First-principles data

crystal; case; functional; remark; lower limit of log10 of the uptake rate on Cu(111) over that on Al2O3 (250 °C); lower limit of log10 of the uptake rate on Cu(111) over that on Al2O3 (350 °C); upper limit of log10 of the uptake rate on Cu(111) over that on Al2O3 (250 °C); upper limit of log10 of the uptake rate on Cu(111) over that on Al2O3 (350 °C)
bare Cu(111) versus amorphous Al2O3 with 7.2 OH per nm²; "initial uptake of HfCl4 after the inhibitor 3-hexyne (100 Pa; a full layer wherever it stays), precursor at 10 Pa"; transition-state theory on r²SCAN+rVV10 (no better than guessing on published processes); "this method missed its lab check on sticking probabilities; first steps on ideal surfaces, not a film's selectivity; one patch of a glass that a learned potential made; the limits are for a further step that takes 1 s or no time; the slab has a lower form; this approach missed its lab check on selectivity; uptake on Al2O3 may be too high; uptake on Cu(111) is rough"; -10.5; -11.3; -0.1; -0.3